Task: estimate the a learned potential, on a structure that the potential relaxed and DFT didn't result for Y2IrH2 in I4/mmm.
Answer: volume of the MLFF-optimized structure without DFT optimization 14.65 A^3/atom, MLIP formation energy (MLIP-relaxed structure, no DFT relaxation) -0.778 eV per atom and ML-potential decomposition energy (negative if stable, structure relaxed by the potential and not by DFT) 20 meV/atom

Q: What does a learned potential, on a structure that the potential relaxed and DFT didn't give for Cs<sub>3</sub>Pt<sub>3</sub>Ge<sub>2</sub> in Cmcm?
A: The volume of the MLFF-optimized structure without DFT optimization is 29.63 A^3/atom, the MLIP formation energy (MLIP-relaxed structure, no DFT relaxation) is -0.230 eV per atom and the ML-potential decomposition energy (negative if stable, structure relaxed by the potential and not by DFT) is 45 meV/atom.

Q: What does a learned potential, on a structure that the potential relaxed and DFT didn't give for PdBe<sub>4</sub>Zn in F-43m?
A: The volume of the MLFF-optimized structure without DFT optimization is 9.65 A^3/atom, the MLIP formation energy (MLIP-relaxed structure, no DFT relaxation) is -0.322 eV per atom and the ML-potential decomposition energy (negative if stable, structure relaxed by the potential and not by DFT) is -3 meV/atom.

Task: estimate the a learned potential, on a structure that the potential relaxed and DFT didn't result for NiGaGe in Pbam.
Answer: volume of the MLFF-optimized structure without DFT optimization 15.37 A^3/atom, MLIP formation energy (MLIP-relaxed structure, no DFT relaxation) -0.134 eV per atom and ML-potential decomposition energy (negative if stable, structure relaxed by the potential and not by DFT) 201 meV/atom